DFT results

Within r2SCAN, Zr₂TiRh₂In₃ in Amm2, orthorhombic is found to have an average Bader volume of Zr of 14.6 Å3, an average Bader volume of Ti of 11.4 Å3, an average Bader volume of Rh of 22.1 Å3 and an average Bader volume of In of 23.1 Å3.

LiPoO₂Br in P2₁/m, monoclinic was studied in r2SCAN, where its average Bader volume of Li equals 3.5 Å3, its average Bader volume of Po equals 18.6 Å3, its average Bader volume of O equals 16.4 Å3 and its average Bader volume of Br equals 38.7 Å3.